[r2SCAN+rVV10] single Ti atom adsorbed at the B step edge (triangular microfacet) of Rh(111) (remark: the slab's magnetism may be an artefact): energy at the step's foot relative to the terrace = -0.593 eV
[PBEsol] single W atom adsorbed at the B step edge (triangular microfacet) of Al(111) (remark: the adatom is metastable, as it's lower once it enters or rearranges the surface; the adatom is partly embedded, or the surface buckles under it): energy at the step's foot relative to the terrace = -2.046 eV
[r2SCAN+rVV10] Cr/W(110), single adatom at a close-packed step (remark: functionals disagree on its spin; the slab's magnetism may be an artefact): energy at the step's foot relative to the terrace = -0.489 eV
[r2SCAN+rVV10] a single Ru adatom at an A step (with a square microfacet) of Hf(0001) (remark: the slab's magnetism may be an artefact): energy at the step's foot relative to the terrace = -1.268 eV
[PBEsol] Ru/Pd(100), single adatom at a close-packed step (remark: the adatom is metastable, as it's lower once it enters or rearranges the surface): energy at the step's foot relative to the terrace = -0.485 eV
[PBEsol] one Ir adatom at the A step of Pt(111), the step with a square microfacet (remark: functionals disagree on its spin): energy at the step's foot relative to the terrace = -1.570 eV
[RPBE] Ru/V(110), single adatom at a close-packed step: energy at the step's foot relative to the terrace = -0.537 eV
[RPBE] Pd/Ta(110), single adatom at a close-packed step: energy at the step's foot relative to the terrace = -0.278 eV
[r2SCAN+rVV10] one Ti adatom at the A step of Ag(111), the step with a square microfacet (remark: the adatom is metastable, as it's lower once it enters or rearranges the surface): energy at the step's foot relative to the terrace = -0.763 eV
[r2SCAN+rVV10] one Zr adatom at the A step of Ni(111), the step with a square microfacet: energy at the step's foot relative to the terrace = -1.130 eV
[r2SCAN+rVV10] Bi/Ir(100), single adatom at a close-packed step: energy at the step's foot relative to the terrace = 0.087 eV
[RPBE] one Mg adatom at the A step of Cu(111), the step with a square microfacet: energy at the step's foot relative to the terrace = -0.432 eV
[RPBE] a single Pt adatom at a B step (with a triangular microfacet) of Mg(0001) (remark: the adatom is metastable, as it's lower once it enters or rearranges the surface): energy at the step's foot relative to the terrace = -0.899 eV